- BiTe₂Br₄ in P-1, triclinic, two-dimensional crystal, 1 layer: HSE06+D3 ionization potential 7.20 eV
- ordered Hf₀.₂Ti₀.₈C in C2/m, monoclinic, V_C⁰ center (next to 2 Hf and 4 Ti), 30-atom cell, from the pure elements: HSE06 (remark: doubtful: it includes the strain energy of another functional's geometry) formation energy 0.77 eV
- K₅HBr₄(0 0 1) slab in I4/mmm, tetragonal, 16.0 Å film: r2SCAN electron affinity (EA) 0.88 eV
- Nb2MoNi in P4/mmm, (110) surface, 9.1 Å film: r²SCAN+rVV10 (remark: doubtful) DOS within ~0.2 eV of E_F 0.853 states/eV per atom